## Au₂RhSc (No. 123), Mg-on-Sc substitution, 1-in-8 replacement
r2SCAN+SOC results
density of states within about 0.4 eV of the Fermi level: 0.174 states/eV per atom

## mcbirneyite (Cu₃O₈V₂), C-on-O substitution (site 2 of 4), 1-in-16 replacement
optPBE-vdW results
net spin moment of the cell: 1.999 μB
largest spin moment on one atom: 0.490 μB

## LaMg₂Zn₂(100) surface (No. 139), 4.3 Å thick layer
rMS-RPBEl results
remark: doubtful: it includes the strain energy of another functional's geometry
surface energy: 0.91 J/m²

## Al₃Ru₈Ti₅ (No. 10), neutral Ru-on-Al antisite (site 1 of 2), 32-atom cell, μi = μi(pure element)
r2SCAN+SOC results
remark: doubtful: it includes the strain energy of another functional's geometry
formation energy: 2.51 eV